Simulation summary

a Si vacancy with added 3 H near the interface of SiO2 on 4H-SiC(11-20), 2.3 Å into the 4H-SiC from interface 1
functional: r2SCAN
remark: one site in one model; the defect moves or rebonds away from this site; its rebonding leaves an atom further out short of a bond; not checked against measurements
binding energy (positive if bound) relative to 3 free H atoms (Fermi level at the VBM of 4H-SiC): 9.05 eV
binding energy (positive if bound) relative to 3 free H atoms (Fermi level at mid-gap of 4H-SiC): 11.26 eV